{"compound": "yttrium sesquisulfide (Y2S3)", "space_group": "P2_1/m, monoclinic", "method": "r2SCAN", "distance to the next valence band [eV]": 0.36}